When a S-for-F substitution (SF) (next to 3 Sn and 1 Sr) in SrSnF4 in R-3m, #166 (1 of 16 replaced) is calculated with PBEsol+D3(BJ), the computed largest energy gap near the Fermi level is 2.692 eV and the computed HOMO-LUMO energy gap ΔEHL is 0.000 eV.